DFT results

We ran DFT (PBEsol) on CrHg3 (I4/mmm) (remark: not the ground state) and found that its bulk modulus K is 70 GPa.